DFT results

cubic MgRuNiAl (F-43m, #216); HSE; average DOS within approximately ±0.2 eV of the Fermi level: 0.288 states/eV per atom; avg. Fermi velocity vF: 7.992 10⁵ m/s
cubic Y3Al (Pm-3m, #221); LDA (VWN); average DOS within approximately ±0.2 eV of the Fermi level: 1.243 states/eV per atom; avg. Fermi velocity vF: 2.909 10⁵ m/s